DFT results

We ran r2SCAN on an O atom (bonded to 2 Ga and 1 Zn; 3.49 Å from the defect) at an O vacancy (charge +2; the missing O was bonded to 1 In and 2 Zn; nearest metals In at 2.2 Å, Zn at 2.4 Å, Zn at 2.5 Å, Ga at 2.7 Å and Ga at 2.8 Å) in amorphous form of InGaZnO4 (remark: such values missed their lab check; a learned potential made the glass) and found that its ¹⁷O NMR quadrupolar coupling parameter C_Q is 6.32 MHz and its EFG asymmetry parameter η is 0.48.